Computed values

When Sc<sub>2</sub>InAl<sub>2</sub>N<sub>5</sub> (Immm) (+1.5% uniaxial deformation along [100]) is calculated with r2SCAN+rVV10, the calculated smallest direct gap is 2.125 eV.

We ran LAK on Ca<sub>2</sub>HfSnO<sub>6</sub> (C2/m) (fixed Sr<sub>2</sub>HfSnO<sub>6</sub> cell) and found that its calculated smallest direct gap is 4.635 eV.

When Au<sub>2</sub>BiSbS<sub>4</sub> (Cc) is calculated with HSE, the calculated smallest direct gap is 2.340 eV.

Experiment gives MgSiO3 (enstatite, Pbca) a band gap of 8.8 eV (300 K, normal-incidence specular reflectance). We ran WC on akimotoite (magnesium metasilicate) and found that its calculated smallest direct gap is 6.282 eV.